Calculated properties

DD-r2SCAN run on 4H-SiC (No. 186), Si–F complex (SiC–FC), energetically preferred configuration in each charge state (remark: not checked against measurements) finished: lowest eigenvalue of the elastic dipole tensor in charge state +3, with the Fermi level at the VBM (positive for lattice expansion) = 24.0 eV, middle eigenvalue of the elastic dipole tensor, charge state +3, E_F at the valence band maximum (positive for lattice expansion) = 27.3 eV, most positive principal value of the elastic dipole tensor for charge state +3, Fermi level pinned at the VBM (positive for an expansive defect) = 39.1 eV
DFT-HSE06 run on monoclinic HfO2 (P21/c), F on O's site next to S on O's site, in its lowest form at each charge (remark: not checked against measurements) finished: lowest eigenvalue of the elastic dipole tensor in charge state -1, with the Fermi level at the VBM (positive for lattice expansion) = 7.8 eV, middle eigenvalue of the elastic dipole tensor, charge state -1, E_F at the valence band maximum (positive for lattice expansion) = 14.6 eV, most positive principal value of the elastic dipole tensor for charge state -1, Fermi level pinned at the VBM (positive for an expansive defect) = 21.9 eV
DFT-PBEsol run on rocksalt TaC (No. 225), vacancy–W complex (VTa–WTa), lowest-energy state along the hop path (remark: a rival form or path lies close; not checked against measurements) finished: lowest principal elastic dipole moment (positive sign: defect expands the lattice) = -9.2 eV, middle principal value of the elastic dipole tensor P_ij (positive = expands the crystal) = -9.2 eV, highest principal component of the elastic dipole tensor, P_max (positive for expansion of the host) = -7.8 eV
DD-r2SCAN run on HfSiO4 (I41/amd), Si on Hf's site next to Ti on Hf's site, in its lowest form at each charge (remark: the supercell may bias an open shell's anisotropy; not checked against measurements) finished: lowest eigenvalue of the elastic dipole tensor in charge state -1, with the Fermi level at the VBM (positive for lattice expansion) = -25.4 eV, middle eigenvalue of the elastic dipole tensor, charge state -1, E_F at the valence band maximum (positive for lattice expansion) = -18.1 eV, most positive principal value of the elastic dipole tensor for charge state -1, Fermi level pinned at the VBM (positive for an expansive defect) = 4.8 eV
DFT-HSE06 run on theta-Al2O3 (C2/m), interstitial Sb, in the lowest form on its migration path (remark: not checked against measurements) finished: lowest eigenvalue of the elastic dipole tensor in charge state -1, with the Fermi level at the VBM (positive for lattice expansion) = 20.5 eV, middle eigenvalue of the elastic dipole tensor, charge state -1, E_F at the valence band maximum (positive for lattice expansion) = 31.1 eV, most positive principal value of the elastic dipole tensor for charge state -1, Fermi level pinned at the VBM (positive for an expansive defect) = 66.5 eV
DFT-r2SCAN run on β-Ga2O3 (C2/m), Be on Ga's site next to Ca on Ga's site, in its lowest form at each charge (remark: not checked against measurements) finished: P_min (q = 0), lowest principal value of the elastic dipole tensor P_ij (P > 0 for expansion) = 0.7 eV, middle principal value of the elastic dipole tensor P_ij at q = 0 (positive = expands the crystal) = 10.4 eV, largest principal value of the elastic dipole tensor in charge state 0 (positive for lattice expansion) = 10.8 eV
DFT-HSE06 run on rutile SnO2 (No. 136), Nb–Ga complex (NbSn–GaSn), energetically preferred configuration in each charge state (remark: the supercell may bias an open shell's anisotropy; not checked against measurements) finished: lowest eigenvalue of the elastic dipole tensor in charge state +1, with the Fermi level at the VBM (positive for lattice expansion) = -14.1 eV, middle eigenvalue of the elastic dipole tensor, charge state +1, E_F at the valence band maximum (positive for lattice expansion) = -9.1 eV, most positive principal value of the elastic dipole tensor for charge state +1, Fermi level pinned at the VBM (positive for an expansive defect) = 2.4 eV
DFT-HSE06 run on monoclinic ZrO2 (P21/c), Nb on Zr's site next to interstitial H, in its lowest form at each charge (remark: the supercell may bias an open shell's anisotropy; not checked against measurements) finished: lowest eigenvalue of the elastic dipole tensor in charge state +1, with the Fermi level at the VBM (positive for lattice expansion) = -4.8 eV, middle eigenvalue of the elastic dipole tensor, charge state +1, E_F at the valence band maximum (positive for lattice expansion) = -1.7 eV, most positive principal value of the elastic dipole tensor for charge state +1, Fermi level pinned at the VBM (positive for an expansive defect) = 2.0 eV
DFT-HSE06 run on wurtzite AlN (P63mc), Ca on Al's site next to Ca on Al's site, in its lowest form at each charge (remark: not checked against measurements) finished: P_min (q = 0), lowest principal value of the elastic dipole tensor P_ij (P > 0 for expansion) = 24.4 eV, middle principal value of the elastic dipole tensor P_ij at q = 0 (positive = expands the crystal) = 35.4 eV, largest principal value of the elastic dipole tensor in charge state 0 (positive for lattice expansion) = 36.9 eV
DFT-r2SCAN run on α-quartz SiO2, Na–N complex (Na(i)–N(O)), energetically preferred configuration in each charge state (remark: not checked against measurements) finished: P_min (q = 0), lowest principal value of the elastic dipole tensor P_ij (P > 0 for expansion) = 0.7 eV, middle principal value of the elastic dipole tensor P_ij at q = 0 (positive = expands the crystal) = 3.0 eV, largest principal value of the elastic dipole tensor in charge state 0 (positive for lattice expansion) = 11.1 eV
DFT-HSE06 run on diamond cubic Si, Na–Au complex (Na(i)–Au(Si)), energetically preferred configuration in each charge state finished: lowest eigenvalue of the elastic dipole tensor in charge state -1, with the Fermi level at the VBM (positive for lattice expansion) = 4.9 eV, middle eigenvalue of the elastic dipole tensor, charge state -1, E_F at the valence band maximum (positive for lattice expansion) = 12.8 eV, most positive principal value of the elastic dipole tensor for charge state -1, Fermi level pinned at the VBM (positive for an expansive defect) = 14.0 eV
DFT-HSE06 run on HfZrO4 (No. 7), Ti–Sr complex (TiHf–SrHf), ordered alloy, lowest-energy configuration for each charge state (remark: the pair may not be bound; the supercell may bias an open shell's anisotropy; not checked against measurements) finished: lowest eigenvalue of the elastic dipole tensor in charge state -4, with the Fermi level at the VBM (positive for lattice expansion) = 14.5 eV, middle eigenvalue of the elastic dipole tensor, charge state -4, E_F at the valence band maximum (positive for lattice expansion) = 28.6 eV, most positive principal value of the elastic dipole tensor for charge state -4, Fermi level pinned at the VBM (positive for an expansive defect) = 40.0 eV